DFT results

Si-N bond cleavage in Si(NH<sub>2</sub>)F<sub>2</sub>-NHSiH<sub>3</sub> (silicon nitride cluster model) by HO<sub>2</sub>⁻ in water, O-O bond of HO<sub>2</sub>⁻ retained, 3 additional explicit H₂O, etchant at 1 mol L⁻¹, associative reaction path
functional: ωB97M-V/C-PCM//B3LYP-D4
remark: this method missed its lab check
ΔG(separated reactants → reactant complex) at 25 °C: 18.2 kJ mol⁻¹
ΔG‡(TS1) vs. separated reactants (Si–O formation, 25 °C): 31.2 kJ mol⁻¹
Gibbs free energy of the first intermediate (adduct) relative to the separated reactants at 25 °C: -29.2 kJ mol⁻¹
G(TS2) − G(separated reactants) for H transfer at 25 °C: -7.1 kJ mol⁻¹
ΔG(separated reactants → adduct Int2) at 25 °C: -10.5 kJ mol⁻¹
ΔG‡(TS3) relative to separated reactants (Si–O formation + 2 H transfers, 25 °C): 7.7 kJ mol⁻¹